According to DFT (r2SCAN), a neutral Li vacancy in Li4Sr3Si2N6 [C2/m] (45-atom cell, from the pure elements) has a defect formation energy of 2.24 eV. At the r2SCAN+D3(BJ)-ATM level, orthorhombic Ru5Ta2As(100) surface [Pbam] (5.4 Å film) shows an average DOS within approximately ±0.2 eV of the Fermi level of 0.878 states/eV per atom. At the DFT (PBEsol) level, trigonal Sn4InCu2Au(10-10) surface [P-3m1] (11.3 Å film) shows a surface energy σ of 0.66 J/m^2. At the HSE06+D3(BJ) level, an isolated sheet of monoclinic ordered TiS0.5Te1.5 [Pm] (1 layer) shows a calculated energy band gap of 0.00 eV. According to HSE06+D3(BJ), V substituting for Nb in NbWMoS6 [P3m1] (1 in 4) has an average DOS within approximately ±0.4 eV of the Fermi level of 0.080 states/eV per atom, a spin polarisation near the Fermi level of 10.30 %, a net spin magnetic moment per cell of 2.199 Bohr magnetons and a max. atomic spin moment ms of 1.455 Bohr magnetons. At the hybrid DFT (HSE06) level, tetragonal PtCuCaGe2(100) surface [I-4m2] (6.3 Å film) shows a vacuum work function of 3.93 eV. At the hybrid DFT (HSE06) level, the As_Ir defect in Cu3Au-type Ir3V (1 in 24) shows an average DOS within approximately ±0.4 eV of the Fermi level of 0.409 states/eV per atom. At the DFT (r2SCAN) level, Nb4Cu3 [Cmmm] shows a unit cell dimension a of 4.947 angstrom, a unit cell dimension b of 8.560 angstrom and a c of 5.024 angstrom. According to MACE-MPA-0 (machine-learned potential), the Vac_Pt⁰ defect (8-fold site) in tetragonal Pt3HfY2Si4 [P-4m2] (30-atom cell, from the pure elements) has a defect formation energy of 3.39 eV. At the r2SCAN+D3(BJ)-ATM level, the O_F defect (3-fold site) in β-ThNa2F6 (1 in 18) shows a net spin magnetic moment per cell of 1 Bohr magnetons and a max. atomic spin moment ms of 0.902 Bohr magnetons. At the DFT (r2SCAN) level, tetragonal YLa6Se8 [I4/mmm] shows an average DOS within approximately ±0.4 eV of the Fermi level of 0.491 states/eV per atom. At the DFT (LDA) level, a thin film exposing the (001) face of Ni2Co6Fe (about 10 Å thick (on the ordered crystal's own axes), with Pt for the outermost Co) shows a calculated energy band gap of 0.00 eV.